{"formula": "reduced-density amorphous InGaZnO₄ (ρ = 5.53 g cm⁻³)", "case": "O atom (bonded to 1 In, 1 Ga and 1 Zn; to 1 In, 1 Ga and 2 Zn without the defect; 3.46 Å from the defect) at interstitial H (charge -1; as a hydroxyl; nearest metals Zn at 2.4 Å, Zn at 2.5 Å, Zn at 2.7 Å, In at 3.2 Å and Ga at 3.3 Å)", "xc": "LAK on r2SCAN geometries", "remark": "such values missed their lab check; a learned potential made the glass; it may ionize in a larger cell; metals trap two of the electrons, and in HSE06 such forms are almost never as stable as charge +1; includes a lasting rearrangement of the glass", "¹⁷O quadrupole coupling C_Q (eQV_zz/h) [MHz]": -4.91}